Computed values

Pr on La's site in LaPdSbO6 (space group P312) (in equilibrium with the phases into which the crystal would decompose) was studied in r²SCAN with HSE06 band edges, where its energy of formation for net charge 0 with the electron chemical potential at the VBM equals 0.09 eV.